Within r²SCAN+rVV10, Hg₂CdZnTe₄ [I4̄2m] is found to have a ΔH_f of -0.3 eV per atom.
Within Boltzmann equation in r²SCAN, LaBi3Ge3Se3S9 [Cc] is found to have a proportion of the phonon thermal conductivity due to interband tunnelling at 300 K in r2SCAN of 47 %, a r2SCAN Boltzmann-transport lattice thermal conductivity anisotropy (highest/lowest direction) at 300 K of 1.29, a κ_lat along the lowest-conductivity axis (T = 300 K, BTE, r²SCAN) of 0.32 W m⁻¹ K⁻¹, a r2SCAN average phonon linewidth-to-frequency ratio at 300 K of 4.4 % and a lattice thermal conductivity (κ_xx + κ_yy + κ_zz)/3 at 300 K (r2SCAN, BTE) of 0.37 W m⁻¹ K⁻¹.
Mg₃B₅C [P6̄2m] was studied in linear response in r²SCAN, where its EPC constant λ equals 0.41.
Within r2SCAN, Tm₄B₆O₁₅ [C2/c] is found to have a cell volume per atom of 9 Å^3/atom.
Cr2RuO6 [P42/mnm] was studied in r²SCAN+U, where its bulk elastic modulus equals 236 GPa.
Within PBEsol, with HSE06's band energies, BeAl₂C₂ [P4̄m2] (carriers: electrons) is found to have a best-axis electron mobility from a full-matrix-element calculation of 780 cm²/Vs, a μ_n in the basal plane of a hexagonal, trigonal or tetragonal structure of 500 cm²/Vs, a c-axis electron mobility (tetragonal, trigonal or hexagonal) of 780 cm²/Vs, a μ(m*_DOS/m_0)^(3/2) for electrons of 300 cm²/Vs, an electron momentum relaxation time of 120 fs and a magnitude of the Seebeck coefficient at an electron concentration of 10¹⁸ cm⁻³ in that model of 380 μV/K.
Within r²SCAN with independent particles and HSE06's gap, where absorption reaches 1 per μm, W₂S₇ [P3m1] (remark: by direct transitions alone, 0.72 eV above the indirect gap) is found to have a threshold energy hν for an absorption coefficient of 1 per micron of 2.51 eV.
BeCP₂ [I4̄2d] was studied in HSE06, where its cell volume per atom equals 12 Å^3/atom.
Within r²SCAN+rVV10, a (100)-oriented Bi₂Nb₃Te₅ surface [I4̄3m] is found to have a surface energy per unit area of 1.1 J m⁻².
Ba12Hf6Zr5TiO36 [C2/m] was studied in r²SCAN, of the electrons alone, at long wavelengths, where its index of refraction (n) equals 2.123 and its birefringence Δn equals 0.001.
Within r²SCAN+U, Na₂VO₂F [C2/m] (remark: the magnetic order is undecided) is found to have a maximum local magnetic moment of 1.53 μB and a volume magnetization μ_0M of 0.00 T.
Ge₄SiO₄Se₆ [I4̄] was studied in Meep, on r²SCAN with the gap of HSE06, where its extinction ratio of the wire-grid polariser at a wavelength of 193 nm equals 33.1 dB and its pass-axis transmittance of the wire grid at 193 nm equals 29 %.
Within linear response in r²SCAN, alpha-Ti is found to have an EPC constant λ of 0.56. In the lab, Ti (P63/mmc) shows an electron–phonon coupling constant of 0.38 (hcp).
Within HSE06, TmMgAgSb₂ [P3m1] (remark: 4f levels left out) is found to have a calculated smallest direct gap of 1.43 eV and a bandgap calculated with spin–orbit coupling (SOC) of 0.33 eV.
CdAlSbSe [Pmn2₁] was studied in HSE06, where its calculated smallest direct gap equals 1.48 eV.
Within r2SCAN, Hf₂SnO₆ [P2₁/c] is found to have a ΔH_f of -3.1 eV per atom.
TiSi2O6 [C2] was studied in r2SCAN, where its calculated E_gap equals 4.8 eV.
TlCuSe₄ [P2₁/c] was studied in r2SCAN, where its r2SCAN high-frequency relative permittivity equals 12.37.
Within Boltzmann equation in PET-MAD, on a structure that the potential relaxed and DFT didn't, CaSiTeO6 [P312] (temperature: 300) is found to have an average lattice thermal conductivity at 300 K from the Boltzmann transport equation with a machine-learned potential of 14.02 W m⁻¹ K⁻¹, a κ_L along the highest-κ_L direction (BTE, MLIP, 300 K) of 17.65 W m⁻¹ K⁻¹, a κ_L along the lowest-κ direction at 300 K (MLIP, BTE) of 6.78 W m⁻¹ K⁻¹, a κ_ph anisotropy ratio (max/min, 300 K, MLFF + BTE) of 2.60, an orientation-averaged phonon thermal conductivity at 300 K excluding phonon-isotope scattering (BTE with MLIP force constants) of 14.36 W m⁻¹ K⁻¹ and a MLIP-BTE average phonon linewidth normalized by frequency at 300 K of 0.83 %.
Within Boltzmann equation in r²SCAN+rVV10, Ba₅SrTe₂O₁₂ [I4₁/a] (temperature: 300) is found to have a lattice thermal conductivity (κ_xx + κ_yy + κ_zz)/3 at 300 K (r2SCAN, BTE) of 0.71 W m⁻¹ K⁻¹, a κ_lat along the lowest-conductivity axis (T = 300 K, BTE, r²SCAN) of 0.62 W m⁻¹ K⁻¹, a r2SCAN Boltzmann-transport lattice thermal conductivity anisotropy (highest/lowest direction) at 300 K of 1.23, a mean phonon Γ/ω (r2SCAN+vdW, 300 K) of 4.8 % and a relative coherence contribution to the lattice thermal conductivity at 300 K (dispersion-corrected r2SCAN) of 63 %.
Within r2SCAN, BaSiO3 [P212121] is found to have a cell volume per atom of 16 Å^3/atom.
Within r²SCAN+U, Pr4Cu4O11 [P2/m] is found to have a cell volume per atom of 12 Å^3/atom.
a (010)-oriented Ag₅InSn surface [C2/c] was studied in r2SCAN, where its surface energy per unit area equals 0.9 J m⁻².
In₇As₅S₃ [R3m] (temperature: 300, grain: 50) was studied in r²SCAN+rVV10, where its maximum directional lattice thermal conductivity at 300 K from the Boltzmann transport equation with r2SCAN equals 8.44 W m⁻¹ K⁻¹, its isotopically pure average lattice thermal conductivity at 300 K (r2SCAN, BTE) equals 7.96 W m⁻¹ K⁻¹, its four-phonon contribution to the total scattering rate of heat-carrying phonons at 300 K (BTE, r2SCAN) equals 16.9 %, its mean free path above which phonons carry half of the heat at 300 K (Boltzmann transport, r²SCAN) equals 170.4 nm, its κ_ph,a (300 K, r2SCAN BTE) equals 7.71 W m⁻¹ K⁻¹ and its b-axis κ_l at T = 300 K obtained by solving the BTE with the r²SCAN functional equals 7.71 W m⁻¹ K⁻¹.
Fe₃InO₆ [Ia3̄] (temperature: 300, grain: 50) was studied in Boltzmann equation in PET-OMat, on a structure that the potential relaxed and DFT didn't, where its wave-like tunneling fraction of κ_L at 300 K from the Boltzmann transport equation with a machine learning potential equals 15.74 %, its four-phonon scattering rate normalized to the total rate for heat-carrying phonons at 300 K (BTE with MLP force constants) equals 3.8 %, its Λ_50 at 300 K (phonon BTE, MLIP) equals 74.6 nm, its aa component of the lattice thermal conductivity tensor at 300 K (phonon Boltzmann equation, ML interatomic potential) equals 6.45 W m⁻¹ K⁻¹, its κ_L along b at 300 K (BTE, MLIP) equals 6.45 W m⁻¹ K⁻¹ and its lattice thermal conductivity along [001] at 300 K obtained by solving the BTE with MLIP force constants equals 6.45 W m⁻¹ K⁻¹.
(NO)(BF₃)(B₂F₇) [P1] was studied in the Bethe-Salpeter equation for an X-ray absorption spectrum (on r²SCAN's bands), where its X-ray absorption cross section at the first maximum of the oxygen K edge from the Bethe–Salpeter equation equals 10.04 Mb.
Within r2SCAN, a (110)-oriented ScTi₇O₁₂ surface [Pca2₁] is found to have a surface energy per unit area of 1.1 J m⁻².
Li₃CrF₆ [Pna2₁] was studied in HSE06, where its net spin moment equals 0.0 μB per atom.
Within Boltzmann equation in r²SCAN+U, Lu2MoO6 [C2/c] is found to have a relative contribution of phonon coherences to the lattice thermal conductivity at 300 K (BTE, r2SCAN+U) of 20.73 %, a κ_lat anisotropy ratio (max/min) at 300 K from BTE calculations using r2SCAN with a Hubbard U correction of 1.48, a smallest principal value of the lattice thermal conductivity tensor at 300 K from the Boltzmann transport equation with r²SCAN+U of 2.28 W m⁻¹ K⁻¹, a r2SCAN+U average phonon linewidth-to-frequency ratio at 300 K of 2.5 % and a r2SCAN+U direction-averaged lattice thermal conductivity κ_L at 300 K of 2.72 W m⁻¹ K⁻¹.
InGa₁₈AlN₂₀ [Pmm2] was studied in r2SCAN, where its net spin moment equals 0.0 μB per atom.
Within r2SCAN, the (02-21) surface of SrOs3PtSb12 [R-3] (remark: may be polar) is found to have a surface energy per unit area of 1.0 J m⁻².
Within r²SCAN+U, LaCrO₄ [I4₁/amd] is found to have a cell volume per atom of 15 Å^3/atom.